## L12 Ag3Au
PBEsol results
volume per atom: 16.7 Å^3/atom

## Na3LiCa4Tl4Sn4 (P-43m)
PET-MAD-S 1.6 (machine-learned potential) results
volume per atom: 26.9 Å^3/atom